1. KAgO2 (C2/c), +0.5% biaxial strain in the (001) plane: r²SCAN E(ε) − E(0) 0.158 meV per atom, avg. in-plane stress (+ = tension) 0.253 GPa
2. Be2SeTe (I-42d), +2.25% biaxial strain in the (100) plane: MACE-MPA-0+D3(BJ) (machine-learned potential) E(ε) − E(0) 6.955 meV per atom, avg. in-plane stress (+ = tension) 2.467 GPa
3. Ni2Ti (Cmcm, orthorhombic), -1% [010] uniaxial strain: HSE (remark: doubtful) E(ε) − E(0) 0.220 meV per atom, tension-positive uniaxial stress -1.133 GPa
4. tin carbide (P3m1, trigonal), +2.4% (0001) biaxial strain, out-of-plane dimension fixed: MACE-MPA-0 (machine-learned potential) E(ε) − E(0) 14.93 meV per atom, avg. in-plane stress (+ = tension) 5.501 GPa
5. ordered Sn0.5Ge0.5 (F-43m, cubic), (110) biaxial strain, ε = -1.5%: GFN1-xTB (tight binding) E(ε) − E(0) 3.304 meV per atom, avg. in-plane stress (+ = tension) -1.310 GPa
6. ordered Sc0.25Ga0.25Al0.5N (Pmm2, orthorhombic), +4.5% (001) biaxial strain, out-of-plane dimension fixed: GGA-PBEsol E(ε) − E(0) 51.21 meV per atom, avg. in-plane stress (+ = tension) 14.71 GPa
7. tetragonal zirconia, [100]–[001] shear strain: +4.5%: rigid-ion Morse (force field) (remark: doubtful) E(ε) − E(0) 7.726 meV per atom, shearing stress 4.982 GPa
8. Bi2MgO6 (P42/mnm, tetragonal), +3% uniaxial deformation along [001], cell otherwise fixed: PET-OMat-S+D3(BJ) (machine-learned potential) E(ε) − E(0) 9.211 meV per atom, tension-positive uniaxial stress 7.260 GPa